First-principles data

When a single Ga atom adsorbed on clean InP(110) is calculated with r2SCAN+rVV10, the distance to the nearest P atom (at the easiest hop's saddle) is 2.61 Å, the height above the clean surface's outermost atom (at the easiest hop's saddle) is 1.29 Å, the Bader charge (at the easiest hop's saddle) is 0.32 e and the magnitude of its Hirshfeld spin moment (at the easiest hop's saddle) is 0.40 μB.